DFT-PBEsol predicts that ordered In0.8Al0.2N (space group No. 139) has a lowest optical phonon at the zone centre (negative if imaginary) of -235.6 cm⁻¹.

DFT-PBEsol predicts that CdCrO4 (space group I41/amd) has a lowest optical phonon at the zone centre (negative if imaginary) of 28.90 cm⁻¹, a mean electronic relative permittivity of 4.642, a long-wavelength refractive index (mean over directions) of 2.155 and a birefringence (extraordinary less ordinary index) of 0.045.

DFT-PBEsol gives Ta2MoHg (space group No. 225) (pressure: 8 GPa) a lowest optical phonon at the zone centre (negative if imaginary) of 127.1 cm⁻¹.

PET-MAD-S 1.6 (machine-learned potential) gives In2AlAs2Sb (space group P3m1) (at 2 GPa) a lowest optical phonon at the zone centre (negative if imaginary) of 33.31 cm⁻¹.

optB88-vdW gives ZrTiS4 (space group P-3m1) a lowest optical phonon at the zone centre (negative if imaginary) of -60.48 cm⁻¹.

WC predicts that Sn2SeO3 (space group R-3m) has a lowest optical phonon at the zone centre (negative if imaginary) of 57.70 cm⁻¹.

DFT-PBE predicts that rock-salt NaF (space group Fm-3m) (+2% uniaxial strain along [110], other dimensions held) has a lowest optical phonon at the zone centre (negative if imaginary) of 205.5 cm⁻¹.

SevenNet-0 (machine-learned potential) predicts that Sb2Os2O7 (space group Fd-3m) has a lowest optical phonon at the zone centre (negative if imaginary) of -181.3 cm⁻¹.

DFT-PBEsol predicts that Ga2AlP3 (space group No. 119) has a lowest optical phonon at the zone centre (negative if imaginary) of 95.59 cm⁻¹.

PET-OMAD-S (machine-learned potential) predicts that a freestanding sheet of ZrSeTe has a lowest optical phonon at the zone centre (negative if imaginary) of 94.88 cm⁻¹.

SevenNet-0+D3(BJ) (machine-learned potential) predicts that KNa4AuSb2 (space group No. 166) has a lowest optical phonon at the zone centre (negative if imaginary) of 29.03 cm⁻¹.

rigid-ion Morse (force field) gives Al2O3 (space group No. 160) (under biaxial strain of -0.75% in the (0001) plane) a lowest optical phonon at the zone centre (negative if imaginary) of 181.6 cm⁻¹.

DFT (LDA) predicts that Al3PAsBi (space group No. 44) has a lowest optical phonon at the zone centre (negative if imaginary) of 58.97 cm⁻¹.

rigid-ion Morse (force field) gives cuprite Cu2O ([111] axis strained uniaxially by -1.5%) a lowest optical phonon at the zone centre (negative if imaginary) of -41.97 cm⁻¹.

DFT-r2SCAN gives ordered Ge0.25Si0.75 (space group No. 160) (under biaxial strain of -1% in the (0001) plane) a lowest optical phonon at the zone centre (negative if imaginary) of 100.6 cm⁻¹.

DFT-PBEsol gives RhNiCuAl3 (space group No. 63) a lowest optical phonon at the zone centre (negative if imaginary) of -75.65 cm⁻¹.

DFT-PBEsol gives cubic PbMoO3 (pressure: 2 GPa) a lowest optical phonon at the zone centre (negative if imaginary) of 52.15 cm⁻¹.

DFT-PBEsol predicts that In2GaN2Sb (space group No. 44) has a lowest optical phonon at the zone centre (negative if imaginary) of 67.30 cm⁻¹.

DFT-r2SCAN predicts that orthorhombic ZnSb (space group No. 61) has a lowest optical phonon at the zone centre (negative if imaginary) of 41.96 cm⁻¹.

DFT-PBE predicts that Pb2SrCl6 (space group I4/mmm) has a lowest optical phonon at the zone centre (negative if imaginary) of -55.27 cm⁻¹.

DFT-PBE gives TaP (space group No. 109) a lowest optical phonon at the zone centre (negative if imaginary) of 138.6 cm⁻¹.

SevenNet-l3i5 (machine-learned potential) predicts that CTi3O8 (space group P3m1) has a lowest optical phonon at the zone centre (negative if imaginary) of -163.7 cm⁻¹.

SevenNet-l3i5+D3(BJ) (machine-learned potential) gives a freestanding sheet of VS2 (+1% in-plane biaxial strain) a lowest optical phonon at the zone centre (negative if imaginary) of 190.9 cm⁻¹.

MACE-MPA-0 (machine-learned potential) predicts that GeHfO4 (space group P-6m2) has a lowest optical phonon at the zone centre (negative if imaginary) of -114.9 cm⁻¹.